Simulation summary

When Ti$_8$ON$_3$ (C2/m) is calculated with r²SCAN, the elastic constant (C44) is 159 GPa, the elastic constant (C55) is 44.2 GPa, the elastic constant (C66) is 50.7 GPa, the elastic constant (C15) is -2.1 GPa, the elastic constant (C25) is -58.3 GPa and the elastic constant (C35) is 48.4 GPa.

When Tl$_3$NbSe$_4$ (thallium niobium selenide) (I$\bar{4}$3m) is calculated with r²SCAN+rVV10, the elastic constant (C11) is 51.1 GPa, the elastic constant (C12) is 13.4 GPa and the elastic constant (C44) is 3.6 GPa.